Calculated properties

- β-Si3N4(10-10) with 4.5 NH2 and 4.5 NH per nm², etch step (*N)2SiF2 + HF(g) + H2O(g) → (*N)SiF3 + *NH + H2O(g) (HF breaking the Si-N back bond, with H2O as the proton's relay; once the site has reacted with 1 HF), 1.32 nm² cell: r²SCAN+rVV10 (remark: charges from the smooth valence density) Bader charge QB (reacting N, TS) -2.06 e, Bader charge QB (reacting Si, TS) 3.17 e, Bader charge QB (reacting F, TS) -0.80 e, Bader charge QB (reacting O, TS) -1.32 e